rhombohedral La2GeI2 (R-3m), free holes; HSE06 + spin-orbit coupling; Seebeck coefficient α for a doping density of 1e+18/cm³ at 300 K: 535 uV/K; Seebeck coefficient α for a doping density of 1e+19/cm³ at 300 K: 342 uV/K; Seebeck coefficient α for a doping density of 1e+20/cm³ at 300 K: 188 uV/K; Seebeck coefficient α for a doping density of 1e+21/cm³ at 300 K: 135 uV/K
trigonal ZrGe2O6 (P-31m); r2SCAN meta-GGA; highest polar longitudinal optical phonon frequency: 776 cm^-1